Simulation summary

Crystal, Space group, System, Method, E_f [eV/atom]
orthorhombic cadmium mercury arsenide CdHgAs4, No. 22, -, PBEsol, 0.02
tetragonal Ge1 Pt1 Si1, No. 123, superlattice with a 2 + 2 repeat, r2SCAN, -0.36